First-principles data

According to r2SCAN meta-GGA, ZrTiPt6 (P63/mmc) has an enthalpy of formation of -1.00 eV atom⁻¹.